DFT results

Crystal & Space group & System & Functional & Remark & E$_{form}$ (E$_{F}$ at midgap) [eV] \\
\hline
Sr2CoTaO6 & Fm-3m & Sr vacancy, in the growth that favours it most & r2SCAN with HSE06 band edges & further charges may be stable & 2.03 \\
strontium hydroxide & Pnma & Y substituting for Sr, in the growth limit that most favours this defect & r2SCAN with HSE06 band edges & - & 0.17 \\
La$_{2}$MgZnTe$_{5}$ & Cmc2$_{1}$ & N substituting for Te, Wyckoff position 4a at (0, 0.29, 0.02), chemical potentials most favourable to the defect & r2SCAN+rVV10 with HSE06 band edges & further charges may be stable & 1.90 \\
barium hexaselenohypodiphosphate & P2$_{1}$/c & interstitial H atom, in the growth limit that most favours this defect & r2SCAN+rVV10 with HSE06 band edges & further charges may be stable & 1.86 \\